Simulation summary

Crystal  Space group  System  Functional  Result
AlBAs₂  P4̄m2  +2% (001) biaxial strain, out-of-plane dimension fixed  PBEsol  mean nearest-neighbor separation 2.243 Å; shortest Al nearest-neighbour distance 2.427 Å; longest Al–neighbour distance in the first coordination sphere 2.427 Å
Hg2STe  P-4m2  on the lattice of Cd2STe  PBEsol  mean nearest-neighbor separation 2.622 Å; ⟨d⟩ from the Hg site to its 4 NNs 2.674 Å
rutile-type RuO₂  -  same cell size and shape as RhO₂  PBEsol  mean nearest-neighbor separation 1.931 Å; ⟨d⟩ from the Ru site to its 6 NNs 1.956 Å
LuVO₄  I4₁/amd  same cell size and shape as LuPO₄  PBEsol  mean nearest-neighbor separation 1.755 Å; ⟨d⟩ from the V site to its 4 NNs 1.678 Å
rock salt SrTe  -  +1.6% (001) biaxial strain, out-of-plane dimension fixed  PBEsol  mean nearest-neighbor separation 3.307 Å; shortest Te nearest-neighbour distance 3.307 Å; longest Te–neighbour distance in the first coordination sphere 3.360 Å
ordered Si₀.₅Ge₀.₂₅Sn₀.₂₅  Pmm2  +2.25% (001) biaxial strain, out-of-plane dimension fixed  PBEsol  mean nearest-neighbor separation 2.485 Å; shortest Ge nearest-neighbour distance 2.470 Å; longest Ge–neighbour distance in the first coordination sphere 2.628 Å
NbTiMo2  Cmmm  on the lattice of NbWMo2  PBEsol  mean nearest-neighbor separation 2.715 Å; ⟨d⟩ from the Ti site to its 8 NNs 2.725 Å
w-BN  P6₃mc  -3.6% (101̄0) biaxial strain, out-of-plane dimension fixed  PBEsol  mean nearest-neighbor separation 1.520 Å; shortest B nearest-neighbour distance 1.520 Å; longest B–neighbour distance in the first coordination sphere 1.543 Å
PtS  P42/mmc  +3% uniaxial strain along [001], other dimensions held  r²SCAN  mean nearest-neighbor separation 2.352 Å; shortest S nearest-neighbour distance 2.352 Å; longest S–neighbour distance in the first coordination sphere 2.352 Å
Mo  Im-3m  +1.5% shear strain between [001] and [110]  PBEsol  mean nearest-neighbor separation 2.691 Å; shortest Mo nearest-neighbour distance 2.691 Å; longest Mo–neighbour distance in the first coordination sphere 2.729 Å
ZnO  F-43m  +2% biaxial strain in the (001) plane, other dimensions held  PBEsol  mean nearest-neighbor separation 1.997 Å; shortest O nearest-neighbour distance 1.997 Å; longest O–neighbour distance in the first coordination sphere 1.997 Å
Hf₂NbC₂N  P3m1  same cell size and shape as Hf₂ZrC₂N  PBEsol  mean nearest-neighbor separation 2.272 Å; ⟨d⟩ from the Nb site to its 6 NNs 2.274 Å